DFT results

HI adsorbate on Al-terminated Al3Ti(110) bearing 6.4 I atoms nm⁻², 1.4 nm² cell by r2SCAN+rVV10//rev-vdW-DF2 (remark: the same calculation in rev-vdW-DF2 missed its lab check on clean surfaces; an adsorbed state may be short-lived; the layer has a lower arrangement that the search missed) => change in adsorption energy from the clean surface (positive if weaker) -0.02 eV
GeSe glass, reaction Ge-Se + HCl → Ge-Cl + H-Se of one molecule with one Ge-Se bond, at one 2.4 Å bond picked as typical, with the attacked Ge bonded to 2 Se and 2 Ge, and the leaving Se to 2 Ge at an angle of 96° to the bond by PBE0-D3(BJ) on r2SCAN+rVV10 geometries (remark: a learned potential made the glass) => calculated gap of the cell at Γ (before the molecule comes) 1.97 eV, calculated gap of the cell at Γ (with the molecule beside it, before it reacts) 1.95 eV
IrSi (space group Pnma), I trapped at a vacancy of Ir, I next to 6 Si and 4 Ir by DFT-r2SCAN => shortest I-Si distance 2.55 Å, shortest I-Ir distance 2.61 Å, distance of I from the nearest ideal Ir site (a vacated one) 0.36 Å
reaction H2O2* → 2 OH* on Rh(111) precovered with 1.3 hfac per nm², 1.57 nm² cell, hfac: hexafluoroacetylacetonate by optB88-vdW//rev-vdW-DF2 (remark: the same calculation in rev-vdW-DF2 missed its lab check on clean surfaces' barriers; the saddle is mainly another motion than the bond's breaking) => reverse activation barrier from the separately adsorbed products 2.79 eV
otherwise uncovered (110) surface of AlSb, reaction C(CH3)3* → H* + CH2C(CH3)2(g) (β-hydride elimination; the group's β H atom goes to a surface Sb atom that is bonded to its site) at two bonded surface atoms (Al-C(CH3)3 and bare Sb), 1.61 nm² cell by transition-state theory on RPBE//r2SCAN+rVV10 (remark: not checked against measurements; a lower path may exist) => log10 of the rate constant of crossing the barrier in s⁻¹ (400 °C) 0.5, log10 of the rate constant of crossing the barrier in s⁻¹ (550 °C) 2.8, log10 of the rate constant of crossing the barrier in s⁻¹ (700 °C) 4.4
Si- and Ce-codoped o-HfO2 (Pca2₁), Si at 3.12% and Ce at 3.12% of the cation sublattice, stress-free, one quasi-random Hf30SiCeO64 cell, uniform polarization reversal with oxygen crossing the cation planes, through Pbcm by DFT-PBEsol (remark: not checked against measurements) => switching barrier 171.3 meV per formula unit, energy of the reversed state relative to the start, with the dopants left in place 1.5 meV per formula unit, spontaneous polarization (half the charge switched along c) 73.5 μC/cm²
one CH4 molecule on free-standing graphene with a 16-atom hole (four rings, fused as in pyrene) whose 10 rim atoms are replaced by O by r2SCAN+rVV10 (remark: r2SCAN+rVV10 missed its lab check on the few such cases measured) => adsorption energy (in its physisorption well, negative if bound) -0.126 eV
a-In–Ga–Zn–O with cation ratio In:Ga:Zn = 1:3:6, Zn atom (bonded to 4 O at 1.90 to 2.07 Å), defect-free, quenched sample 8 by HSE06 on r2SCAN geometries (remark: such values missed their lab check; a learned potential made the glass) => quadrupole coupling C_Q of ⁶⁷Zn -27.0 MHz
amorphous In-Ga-Zn oxide (In:Ga:Zn = 2:1:3), O atom (bonded to 2 In and 2 Zn at 1.96 to 2.27 Å), defect-free, quenched sample 5 by HSE06 on r2SCAN geometries (remark: such values missed their lab check; a learned potential made the glass) => quadrupole coupling C_Q of ¹⁷O 3.47 MHz
PtSi (space group Pnma), free-standing 1.79 nm thick (001) film, 24 atomic layers, both faces Si-terminated and cut 0.66 Å above the next Pt layer by PBEsol on rescaled r2SCAN geometries (remark: not checked against measurements) => excess energy over the bulk crystal (0 K) 0.179 eV/atom, excess energy per nominal surface area (0 K) 1.71 J/m²
oxygen vacancy in amorphous indium–antimony oxide (In:Sb atomic ratio 5:1), Fermi level at the conduction band minimum, against ½O2 by DD-PBE0 (remark: a learned potential made the glass; not checked against measurements; some of its traps are shallow in r2SCAN, and may ionise in a larger cell; at some sites another trap is over 1 eV lower) => standard deviation over sites of the formation energy (charge 0) 0.47 eV
MgO(111) (hydroxylated, bridging OH: 13.1 nm⁻²), surface O atom (bonded to H and 3 Mg, and to Mg of the adsorbate; 0.1 Å above the adsorbate-free surface's top heavy atom; one of 2 alike) beside the adsorbed product of the step O-Mg(C5H5)* + O3 → O-Mg(C5H5O3)* (earlier: MgCp2 binds at O-H and loses Cp as CpH), coverage 1.09 per nm² by PBEsol ΔSCF on r2SCAN+rVV10 geometries (remark: its lab check passed, but had no case like this; the product may have lower forms) => core-level O 1s binding energy (from the vacuum level of the adsorbate-free surface, calibrated to one measured line) 534.40 eV, core-level O 1s binding-energy shift (relative to the substrate's own line) 2.04 eV
zinc-blende ZnSe (space group F-43m), Ca on Zn's site, with the pure elements as reservoirs by r2SCAN with HSE06 band edges (remark: not checked against measurements) => formation energy with Fermi level in mid gap -1.61 eV, most stable charge with Fermi level in mid gap 0.00 e
clean β-Ga2O3(010), reaction GaCl3(CO)* + CO(g) → GaCl3(CO)2* at a top Ga atom (originally bonded to 3 O), 1.37 nm² cell by rev-vdW-DF2//r2SCAN+rVV10 (remark: not checked against measurements; a state may be metastable; the surface is metastable, as it has a lower form) => reaction energy of the ligand's uptake 0.10 eV
a-In–Ga–Zn–O with cation ratio In:Ga:Zn = 2:3:1, Zn atom (neighbours O at 1.95, 1.96, 1.99 and 2.05 Å; nearest metal Ga at 2.99 Å), defect-free, quenched sample 7 by DFT-r2SCAN (remark: not checked against measurements; a learned potential made the glass) => initial-state Zn 1s binding-energy shift (relative to its element's mean in the defect-free film) 0.00 eV
wurtzite ZnO with Na on 25% of the cation sites and In on 25% of the cation sites, stress-free, one quasi-random Zn24Na12In12O48 cell, single domain by DFT-HSE06 (remark: the same calculation in r2SCAN+rVV10 missed its lab check; uncertain, as one strain is very soft; functionals disagree widely) => piezoelectric constant d33 38.7 pm/V
(101) surface of α-cristobalite SiO2 with 4.9 Q³ silanols/nm², band of the O-H stretch of weakly hydrogen-bonded OH bonded to Si (4 modes per cell) at the reacting site after the step O-H* + MoOCl4 → O-MoOCl3* + HCl, 1.6 nm² cell by r2SCAN+rVV10 (remark: such values missed their lab check in r2SCAN+rVV10; the product may have lower forms) => harmonic wavenumber of the band's lowest mode 3729 cm-1, harmonic wavenumber of the band's highest mode 3792 cm-1, harmonic wavenumber (as seen by a field normal to the surface) 3777 cm-1, harmonic wavenumber (as seen by a field parallel to the surface) 3746 cm-1
BeTe (space group F-43m), cleavage on the (100) plane, cut between atomic planes 1.42 Å apart, with Be outermost on one side and Te on the other by DFT-r2SCAN (remark: not checked against measurements; the clean faces are a reconstruction, which may need heat to form; may depend on the slab's thickness) => relaxed work of separation (both faces together, in the 1×1 cell) 3.30 J/m²
an O vacancy near the interface of HfO2 on Si(001), 1.0 Å into the amorphous HfO2 from interface 2, the lower (001) face of Si against HfO2, total charge +1, reaction: H in the O vacancy → the vacancy + H on a nearby anion by DFT-r2SCAN (remark: one path at one site in one model; not checked against measurements) => forward barrier 1.49 eV, reverse barrier 0.64 eV, reaction energy (final less initial state) 0.85 eV
an extra Ca atom in amorphous La2O3, Fermi level at mid-gap by HSE06 on r2SCAN geometries (remark: not checked against measurements; a learned potential made the glass) => most stable charge state 2 e
ferroelectric LiNbO3 (space group R3c), vanadium (V, which isn't a vacancy) on Li's site by DFT-HSE06 (remark: a further charge may be stable; this method missed its lab check) => highest stable charge 4 e, lowest stable charge -2 e
Y2Si2O7 glass, one He atom, at one cell's bottleneck, in a ring of 2 Y, 2 Si and 4 O atoms, centred 1.42 Å from the nearest atom of the undisturbed glass, closest contact He to O 2.04 Å by r2SCAN+rVV10 (remark: not checked against measurements; a learned potential made the glass; bonds of the glass change) => barrier to permeation (highest point of the easiest path through the glass, relative to the free gas) 1.37 eV, barrier to diffusion (highest point of the easiest path through the glass, relative to the lowest site) 1.34 eV, zero-point correction to the barrier to permeation 0.07 eV
bare NiSi(010), in the setting Pnma, whose b is the shortest axis, surface Si atom (bonded to 4 Ni and Si, and to C of the adsorbate; 0.1 Å above the adsorbate-free surface's top heavy atom; one of 2 alike) beside intact adsorbed CpH, coverage 0.89 per nm² by r2SCAN ΔSCF on r2SCAN+rVV10 geometries (remark: its lab check passed, but had no case like this; the thin slab distorts; the surface is metastable, as it has a lower form) => core-level Si 2p3/2 binding energy (from the Fermi level, calibrated to one measured line) 99.26 eV, core-level Si 2p3/2 binding-energy shift (relative to the substrate's own line) -0.31 eV, initial-state part of the Si 2p3/2 shift (relative to the substrate's own line) -0.40 eV, final-state (screening) part of the Si 2p3/2 shift (relative to the substrate's own line) 0.09 eV
gas-phase protolysis NiCp2 + CH3CH2OH → Ni(CH3CH2O)Cp + CpH by ωB97M-V//ωB97X-D3(BJ) => Eckart tunneling factor at the highest transition state (100 °C) 0.62, Eckart tunneling factor at the highest transition state (200 °C) 0.65, Eckart tunneling factor at the highest transition state (300 °C) 0.68, Eckart tunneling factor at the highest transition state (400 °C) 0.70